DFT results

H/Si₀.₅Ge₀.₅(100)-(2×1) at a coverage of one H on each dimer atom, etch step (*Ge)(*Si)(*SiH)GeF + HF(g) + H2O(g) → (*Ge)(*SiH)GeF2 + *SiH + H2O(g) (HF breaking the Ge-Si back bond, with H2O as the proton's relay), reacting Ge (pre-reaction bonds Ge–F 1.77, Ge–Si 2.40/2.47, Ge–Ge 2.44 Å), 2.40 Å bond broken, 1.22 nm² slab cell by rev-vdW-DF2//r2SCAN+rVV10 (remark: r2SCAN+rVV10 missed its lab check on barriers; one random arrangement of the alloy) -> activation barrier (from the adsorbed state) 1.70 eV, transition-state energy (relative to the separated reactants) 0.68 eV, reverse barrier (from the adsorbed products) 1.20 eV
clean (111) surface of germanium in its 2×2 adatom reconstruction, reaction H2O(g) → OH* + H* (dissociative adsorption; OH goes to the Ge adatom and H to the Ge rest atom) at an adatom and the nearest rest atom (bare Ge and bare Ge), A = 1.66 nm² per surface cell by rev-vdW-DF2//r2SCAN+rVV10 (remark: r2SCAN+rVV10 missed its lab check on barriers) -> activation barrier (from the adsorbed state) 0.67 eV, transition-state energy (relative to the separated reactants) 0.43 eV, reverse barrier 0.90 eV
InN (101̄0) surface, otherwise clean, reaction H2(g) + C2H5* → H* + C2H6(g) (exchange with a surface group; the molecule's H atom bonds to the surface group's C atom, and the rest of the molecule stays on the surface) at a surface In atom, with an H-terminated N neighbour, 1.61 nm² supercell by HSE06-D3(BJ)//r2SCAN+rVV10 (remark: not checked against measurements) -> activation barrier (from the adsorbed state) 1.16 eV, transition-state energy (relative to the separated reactants) 0.98 eV, reverse barrier (from the adsorbed products) 1.21 eV, overall barrier (largest rise from any state to a later one, desorption included) 1.16 eV
clean rhenium (0001) surface, reaction AlMe3 → AlMe2* + Me* (dissociative adsorption), A = 1.05 nm² per surface cell by rev-vdW-DF2//r2SCAN+rVV10 (remark: r2SCAN+rVV10 missed its lab check on barriers) -> activation barrier (from the adsorbed state) 0.02 eV, transition-state energy (relative to the separated reactants) -1.71 eV, reverse barrier 0.41 eV, overall barrier (largest rise from any state to a later one) 0.02 eV